Computed values

crystal  symmetry  functional  remark  result
Sc2NiPd  Fm-3m  r²SCAN  -  average QTAIM charge of Sc 1.55 e; average QTAIM charge of Ni -1.34 e; average QTAIM charge of Pd -1.75 e
GaPt₂Sr  R3̄m  r²SCAN  metallic, and in good metals electrons carry most of the heat  Pugh's ductility index (B/G) 2.29; speed of longitudinal sound waves 4.01 km/s; shear wave velocity 2.11 km/s; mean sound velocity v_m 2.36 km/s; θ_D 262 K; minimum lattice thermal conductivity κ_min 0.64 W/mK
Ga₂CoSc₅  Pbam  r²SCAN  -  unsigned quadrupole coupling constant (QCC) of Ga 28.4 MHz; highest Ga NQR frequency 14.2 MHz
MoW₂Se₂S₄  P3m1  r2SCAN+rVV10  -  effective hole mass parallel to the ab plane 0.71 mₑ; hole effective mass along c 2.5 mₑ